Calculated properties

formula & symmetry & case & functional & result & lab value \\
\hline
CsCl-type NaF & - & - & HSE06@PBE & calculated band gap 7.82 eV & NaF (Fm-3m): band gap 11.5 eV (approximate) \\
tetragonal K$_2$TiWO$_6$ & P4/mmm, #123 & - & PBEsol & electronic density of states near the Fermi level (within about 0.2 eV) 0.084 states/eV per atom & - \\
orthorhombic AuAlSe$_2$ & Pmn2$_1$, #31 & under uniaxial strain of +2.4% in the [100] direction & PBE+D3(BJ) & longest Se–neighbour distance in the first coordination sphere 2.609 Å; mean transverse normal strain -1.286 % & - \\
L12 Ag$_3$Au & Pm$\bar{3}$m, #221 & - & optB88-vdW & cell volume per atom 17.9 A^3/atom & - \\
monoclinic TiVO$_4$ & P2$_1$/m, #11 & - & PBE+U & calculated band gap 1.53 eV & - \\
tetragonal Al$_2$Co & P4/mmm, #123 & - & SCAN & electronic density of states near the Fermi level (within about 0.4 eV) 0.409 states/eV per atom & - \\
WMoSe4 & Pmmn & +0.5% uniaxial strain along [010] & GFN1-xTB (tight binding) & ΔE vs. the undeformed cell 0.110 meV per atom; uniaxial stress (+ tensile, − compressive) 0.355 GPa & - \\
ThZr2O6 & C2/m & - & r2SCAN & average of the 6 shortest interatomic distances from the Zr site 2.105 Å & - \\